Simulation summary

Calculations on S2 V1 (space group P42/mnm) with DFT-LDA yield an electronic density of states near the Fermi level (within about 0.2 eV) of 0.778 states/eV per atom.
With r²SCAN0, we obtain for Ge1 Si4 Sn1 (space group I-4m2) (-2.25% biaxial strain in the (001) plane) a calculated minimum direct energy gap of 1.693 eV.